Computed values

Calculations on TaNiGa (F-43m, cubic) with SevenNet-l3i5 (machine-learned potential) yield a heat of formation of -0.3 eV/atom.